Compound	Symmetry	Theory	Result
Ca2Pd4Ge3Bi	No. 115	r2SCAN meta-GGA	interband ε2 (3 eV) 5.5; interband ε2 (5 eV) 7.1
Sr2AuZn7	No. 115	r2SCAN meta-GGA	interband ε2 (0.5 eV) 89; interband ε2 (0.75 eV) 45; interband ε2 (1 eV) 34; interband ε2 (1.25 eV) 29; interband ε2 (1.5 eV) 23; interband ε2 (2 eV) 12